Simulation summary

r²SCAN with semicore states run on a-GaZnO (Ga:Zn = 1:5), Zn atom (bonded to 4 O at 1.95 to 2.07 Å), pristine structure from quench run 6 (remark: such values missed their lab check; a learned potential made the glass) finished: C_Q (e²qQ/h) of ⁶⁷Zn = 17.4 MHz
HSE06 on r²SCAN geometries run on a-GaZnO (Ga:Zn = 1:2), Zn atom (bonded to 4 O; 3.38 Å from the defect) at interstitial H (charge -1; as a hydroxyl; nearest metals Zn at 2.2 Å, Zn at 2.4 Å, Zn at 2.5 Å, Zn at 2.6 Å and Zn at 2.7 Å) (remark: such values missed their lab check; a learned potential made the glass; metals trap two of the electrons, and in HSE06 such forms are almost never as stable as charge +1; includes a lasting rearrangement of the glass) finished: C_Q (e²qQ/h) of ⁶⁷Zn = 28.9 MHz
LAK on r²SCAN geometries run on amorphous In-Zn oxide (In:Zn = 1:3), Zn atom (with a share of the trapped electrons; neighbours O at 1.95, 2.02 and 2.12 Å; nearest metal Zn at 2.48 Å; 1.62 Å from the defect) at an O vacancy (charge 0; the missing O was bonded to 4 Zn; nearest metals Zn at 1.6 Å, Zn at 1.8 Å, Zn at 1.9 Å, Zn at 2.1 Å and Zn at 3.5 Å) (remark: such values missed their lab check; a learned potential made the glass) finished: C_Q (e²qQ/h) of ⁶⁷Zn = 21.9 MHz, quadrupolar asymmetry parameter ηQ = 0.54
HSE06 on r²SCAN geometries run on amorphous In-Zn oxide (In:Zn = 1:5), Zn atom (bonded to 4 O; 3.62 Å from the defect) at interstitial H (charge -1; as H on metal; nearest metals Zn at 1.6 Å, Zn at 1.9 Å, Zn at 2.1 Å, Zn at 3.0 Å and Zn at 3.1 Å) (remark: such values missed their lab check; a learned potential made the glass; usually not the lowest form at this charge) finished: C_Q (e²qQ/h) of ⁶⁷Zn = -16.4 MHz